With r2SCAN, we obtain for cubic MnSc$_{6}$GeN (space group F$\bar{4}$3m) a density of states within about 0.2 eV of the Fermi level of 0.875 states/eV per atom, a spin polarisation near the Fermi level of -53.23 % and a largest spin moment on one atom of 3.867 μB. Calculations on IrCo8 (space group I4/mmm) with PBEsol yield a density of states within about 0.2 eV of the Fermi level of 1.282 states/eV per atom, a spin polarisation near the Fermi level of -46.67 % and a largest spin moment on one atom of 1.672 μB. With r2SCAN-L, we obtain for tetragonal Al$_{3}$Ru$_{2}$ (space group I4/mmm) (remark: doubtful: the average over energy may be far from the value at the Fermi level itself, and can even change the other way) a density of states within about 0.2 eV of the Fermi level of 0.252 states/eV per atom. Calculations on tetragonal AlPt$_{2}$Pd (space group P4/mmm) with PBEsol yield a density of states within about 0.2 eV of the Fermi level of 0.748 states/eV per atom and a mean Fermi velocity of 3.789 10⁵ m/s. With LAK, we obtain for tetragonal Ga$_{5}$IrTi (space group P4/mmm) a density of states within about 0.2 eV of the Fermi level of 0.403 states/eV per atom. Calculations on Eu2MgZnAl6 (space group C222) with PBEsol yield a density of states within about 0.2 eV of the Fermi level of 0.886 states/eV per atom, a spin polarisation near the Fermi level of 71.16 % and a largest spin moment on one atom of 6.792 μB. Calculations on cubic AuBiF$_{6}$ (space group Fm$\bar{3}$m) with mTASK yield a density of states within about 0.2 eV of the Fermi level of 0.429 states/eV per atom. Calculations on tetragonal PtCo$_{3}$Mn$_{4}$ (space group P4/mmm) (cell parameters taken from Mn$_{4}$Co$_{3}$Ni) with PBEsol yield a density of states within about 0.2 eV of the Fermi level of 0.784 states/eV per atom, a spin polarisation near the Fermi level of 70.25 %, a largest spin moment on one atom of 3.182 μB, a magnetocrystalline anisotropy (positive for an easy axis) of 0.124 meV/atom, a magnetocrystalline anisotropy per volume (positive for an easy axis) of 1.766 MJ/m³ and an orbital moment of the most magnetic element of 0.016 μB.